crystal  space group  case  theory  remark  result
SrTa2S5O  Cm, No. 8  -1% uniaxial strain along [001]  SevenNet-l3i5 (machine-learned potential)  -  ΔE vs. the undeformed cell 0.235 meV/atom; tension-positive uniaxial stress -0.323 GPa
Zn2GeSe4  I-42m  -  r²SCAN  -  static dielectric constant ε_0 10
CaPtWO6  P312, No. 149  -  PBEsol  without LO-TO splitting  maximum zone-center phonon frequency (no LO-TO splitting) 746 cm-1
ScCu2  P6/mmm, No. 191  on the lattice of ScZn2  PBEsol  -  average DOS within approximately ±0.2 eV of the Fermi level 0.756 states/eV per atom; average electron speed at the Fermi level 4.398 10⁵ m/s; intraband plasma frequency ω_p (isotropic average) 5.304 eV; ħω_p,ab 5.822 eV; ħω_p,c 4.076 eV; direction-averaged ρλ 9.332 10⁻¹⁶ Ω m²
Sr6ZrO8  Fm-3m, No. 225  -  vdW-DF  -  average volume per atom 18 Å³ per atom
Mg2SiGeAs4  I-4, No. 82  -  PBEsol  -  average volume per atom 24 Å³ per atom
TaB  Cmcm  +0.8% biaxial strain in the (001) plane  MACE-MPA-0 (machine-learned potential)  without LO-TO splitting  maximum zone-center phonon frequency (no LO-TO splitting) 556 cm-1
NbMoSi4C6  Pmm2, No. 25  -  LDA  doubtful: it includes the strain energy of another functional's geometry  E_form 0.0 eV per atom
Ba2Zn2SiAl  P-6m2  on the lattice of Ba2Zn2SiSn  PBEsol  -  c-axis resistivity scaling figure of merit (ρ_0λ) 144.1 10⁻¹⁶ Ω m²
ScZn3AlO6  R3m  -  evGW0@PBEsol  -  calculated band-gap energy 4.3 eV
Be2Zn2STe3  P-4m2  -  PBEsol  -  effective mass of electrons 0.20 m₀
YIn  Pm-3m, No. 221  on the lattice of YAg  PBEsol  -  ρ(300 K) 27 μΩ cm
Na3ScO3  Pm-3m, No. 221  -  PET-OMAD-S (machine-learned potential)  -  average volume per atom 13 Å³ per atom
Mg3VO4  Cmmm  -  PBEsol  not the ground state  calculated band-gap energy 0.0 eV
Ga4PAsSb2  P-4m2, No. 115  on the lattice of In4PAsSb2  HSE06  -  calculated band-gap energy 0.0 eV
Pb2BeSSe2  Imm2  -  PBEsol  -  E_form -0.4 eV per atom
HfZrNb2Ge2  I4mm, No. 107  -  OFR2  -  calculated band-gap energy 0.0 eV
Ca2Sn3PbTe6  C2  -  LDA  -  average volume per atom 31 Å³ per atom
RhAlCu6  P4/mmm, No. 123  -  r²SCAN  -  ρ(300 K) 6 μΩ cm
In3AlAs3Sb  Pmm2, No. 25  at 1 GPa  HSE06  -  calculated minimum direct band gap 0.602 eV
MgZnO2  P3m1  2 + 2 superlattice  PBEsol  -  average volume per atom 12 Å³ per atom
Mg2Sc2Ni  Fmmm, No. 69  -  r²SCAN  -  average DOS within approximately ±0.4 eV of the Fermi level 0.597 states/eV per atom; maximum zone-centre vibrational frequency of the computational cell 271.8 cm-1
BaTeF6  C2/m, No. 12  -  PBEsol  -  Hill-averaged shear modulus G_H 11.50 GPa; Young's modulus (Voigt–Reuss–Hill average) 27.82 GPa; ν_VRH 0.210; speed of sound (longitudinal, polycrystalline) 3.151 km s⁻¹; isotropic aggregate V_S 1.910 km s⁻¹
Zn2Ga2Sn2Bi5Sb  C2  -  PBEsol  -  speed of sound (longitudinal, polycrystalline) 3.041 km s⁻¹; isotropic aggregate V_S 1.589 km s⁻¹; Debye temperature (elastic) 165.2 K
Na2Pb2Se3  C2/m  -  r²SCAN  -  average volume per atom 33 Å³ per atom
InAl3P3Sb  Pmm2  -1.5% biaxial strain in the (001) plane  PBEsol  -  frequency of the lowest Γ-point optical mode (negative values denote imaginary frequencies) 59.07 cm-1
SrMnIrAs2  F222  -  r²SCAN  -  average DOS within approximately ±0.4 eV of the Fermi level 0.446 states/eV per atom; Hill-averaged shear modulus G_H 25.51 GPa; Young's modulus (Voigt–Reuss–Hill average) 68.47 GPa; maximum zone-centre vibrational frequency of the computational cell 255.8 cm-1; highest spin magnetic moment among all atomic sites 3.588 μB; ν_VRH 0.342
Au3Tl2InO6  C2/m, No. 12  -  r²SCAN+D3(BJ)-ATM  -  E_form -0.7 eV per atom
Cu2GeS2Te  Imm2, No. 44  +2% uniaxial strain along [010], other dimensions held  SevenNet-l3i5 (machine-learned potential)  -  frequency of the lowest Γ-point optical mode (negative values denote imaginary frequencies) 65.30 cm-1
Ba2ScAgO4  P4/mmm, No. 123  -  r²SCAN+D3(BJ)-ATM  without LO-TO splitting  maximum zone-center phonon frequency (no LO-TO splitting) 617 cm-1
Ta3C2Si  P63/mmc, No. 194  -  PET-MAD-S 1.6 (machine-learned potential)  -  E_form -0.7 eV per atom
CaIrB  P-6m2, No. 187  -  N12  -  bulk modulus B_0 121 GPa